First-principles data

* WZn2O5 (space group C222_1): r²SCAN net spin moment 0.0 μB per atom